Formula & Symmetry & Functional & Heat of formation [eV per atom] \\
\hline
Al4C2SeS & I-4 & r2SCAN meta-GGA & -0.64 \\